Simulation summary

crystal & space group & method & energy of formation [eV per atom] \\
\hline
NaAs₃ & R3̄m, no. 166 & LDA & 0.42 \\
MgCd₂Se₃ & P3m1, no. 156 & PBEsol & -0.78 \\